First-principles data

DFT (r2SCAN) predicts that the neutral La vacancy (V_La) in La4Si3 (#220) (28 atoms per supercell) has a density of states within about 0.4 eV of the Fermi level of 0.660 states/eV per atom.
DFT-PBEsol gives the neutral Au vacancy (V_Au) (site 2 of 3) in PtAu3 (#12) (32 atoms per supercell) a density of states within about 0.4 eV of the Fermi level of 0.407 states/eV per atom.
r²SCAN+rVV10 gives TiIrSi (#62) a density of states within about 0.4 eV of the Fermi level of 0.607 states/eV per atom.
DFT-PBEsol predicts that the neutral Ir vacancy (V_Ir) (site 2 of 2) in Ir3B2 (#43) (30 atoms per supercell) has a density of states within about 0.4 eV of the Fermi level of 0.570 states/eV per atom.
DFT (r2SCAN) predicts that Fe substituting for Mn in ScMnGe (P4/nmm) (1 in 8) has a density of states within about 0.4 eV of the Fermi level of 0.530 states/eV per atom, a spin polarisation near the Fermi level of -26.03 %, a net spin moment of the cell of 28.89 μB and a largest spin moment on one atom of 3.871 μB.
hybrid DFT (HSE06) gives Sn at the Bi position (Sn_Bi) in Y2Ge2Bi (#127) (1 out of 6) a density of states within about 0.4 eV of the Fermi level of 0.411 states/eV per atom.
vdW-DF3-opt1 predicts that the neutral Al vacancy (V_Al) (site 5 of 5) in Al5BN3As3 (#156) (48 atoms per supercell) has a density of states within about 0.4 eV of the Fermi level of 0.092 states/eV per atom.
rVV10 gives Se at the P position (Se_P) in Zr5P2S4 (#166) (1 out of 6) a density of states within about 0.4 eV of the Fermi level of 0.399 states/eV per atom.
DFT-PBEsol gives Ni3InC (#166) a density of states within about 0.4 eV of the Fermi level of 0.504 states/eV per atom.
rev-vdW-DF2 predicts that a neutral Ne interstitial in ZrWO4 (I41/amd) (24-atom cell) has a density of states within about 0.4 eV of the Fermi level of 0.634 states/eV per atom.
r²SCAN-L gives BaIr2BAs (I4mm) a density of states within about 0.4 eV of the Fermi level of 0.349 states/eV per atom.
rMS-RPBEl predicts that the neutral Pd vacancy (V_Pd) (10-fold site) in ScPdSn (#190) (36 atoms per supercell) has a density of states within about 0.4 eV of the Fermi level of 0.405 states/eV per atom.
DFT-PBEsol gives As substituting for Sb (next to 4 Ca and 8 Sb) in CaSb2 (Fddd) (1 in 16) (remark: doubtful) a density of states within about 0.4 eV of the Fermi level of 0.323 states/eV per atom.
r²SCAN-L gives ScTiIr (Pnma) a density of states within about 0.4 eV of the Fermi level of 0.948 states/eV per atom.
LDA+SOC predicts that Ti at the Hf position (Ti_Hf) (10-fold site) in Hf3Te2 (#139) (16.7% Ti substitution) has a density of states within about 0.4 eV of the Fermi level of 0.698 states/eV per atom.
DFT (r2SCAN) gives B at the N position (B_N) (next to 2 Nb and 4 Ti) in Ti3Nb2C2N3 (#139) (1 out of 15) a density of states within about 0.4 eV of the Fermi level of 0.369 states/eV per atom.
hybrid DFT (HSE06) predicts that the neutral Sb vacancy (V_Sb) (site 3 of 5) in In5Ga2As2Sb5 (#160) (42 atoms per supercell) has a density of states within about 0.4 eV of the Fermi level of 0.074 states/eV per atom.
DFT-PBEsol gives Pd at the Au position (Pd_Au) (site 1 of 2) in AuCuSn2 (#2) (1 out of 6) a density of states within about 0.4 eV of the Fermi level of 0.338 states/eV per atom.
vdW-DF-cx gives the neutral P vacancy (V_P) (site 2 of 2) in Y8P3S4 (#12) (30 atoms per supercell) a density of states within about 0.4 eV of the Fermi level of 0.423 states/eV per atom.
r²SCAN+SOC predicts that Tl at the In position (Tl_In) in La2Ir4InGa3 (#115) (1 out of 4) has a density of states within about 0.4 eV of the Fermi level of 0.465 states/eV per atom.
DFT (r2SCAN) gives Nb at the Zr position (Nb_Zr) (site 2 of 3) in Zr7TiN8 (#123) (1 out of 14) a density of states within about 0.4 eV of the Fermi level of 0.338 states/eV per atom.
DFT-PBEsol predicts that the neutral Sc vacancy (V_Sc) (next to 3 As, 2 S and 1 Se) in Sc6As3SeS2 (#12) (36 atoms per supercell) has a density of states within about 0.4 eV of the Fermi level of 0.310 states/eV per atom.
DFT (LDA) predicts that Fe13Ir3 (#123) has a density of states within about 0.4 eV of the Fermi level of 0.979 states/eV per atom, a spin polarisation near the Fermi level of 3.48 % and a largest spin moment on one atom of 2.562 μB.
r²SCAN+SOC gives neutral Pd on the Pt site (Pd_Pt) in Sc2PtPd (#225) (32 atoms per supercell) a density of states within about 0.4 eV of the Fermi level of 0.603 states/eV per atom.